Compound	Space group	Theory	Bulk modulus [GPa]
Bi₆O₈S	R3̄	r2SCAN	18
In2Ti4N3	R-3m	r2SCAN	167